{"compound": "Mn2P2Zr", "space_group": "I4/mmm", "method": "DFT-r2SCAN", "formation energy per atom [eV/atom]": -0.8}
{"compound": "La5Tl3", "space_group": "I4/mcm", "method": "DFT-r2SCAN", "formation energy per atom [eV/atom]": -0.5}
{"compound": "CsSnCl3", "space_group": "R-3", "method": "DFT-PBE", "formation energy per atom [eV/atom]": -1.5}
{"compound": "Cr2CsF6", "space_group": "Imma", "method": "DFT-r2SCAN", "formation energy per atom [eV/atom]": -3.0}
{"compound": "elpasolite CLLC", "space_group": "Fm-3m", "method": "r²SCAN+rVV10", "formation energy per atom [eV/atom]": -2.5}
{"compound": "K2SnF6 (potassium hexafluorostannate(IV))", "space_group": "Fm-3m", "system": "no spin", "method": "DFT-r2SCAN", "formation energy per atom [eV/atom]": -2.9}
{"compound": "Ni3Si2Y", "space_group": "P6/mmm", "method": "DFT-r2SCAN", "formation energy per atom [eV/atom]": -0.7}
{"compound": "Sr3LuNiO6", "space_group": "R-3c", "method": "DFT-r2SCAN", "formation energy per atom [eV/atom]": -2.8}